Calculated properties

| Compound | Symmetry | Functional | Density ρ [g/cm³] | Energy above the convex hull of competing phases [meV atom⁻¹] | E_coh [eV per atom] |
|---|---|---|---|---|---|
| In12P10S3 | #146 | r²SCAN+rVV10 | 4.61 | 24 | 3.47 |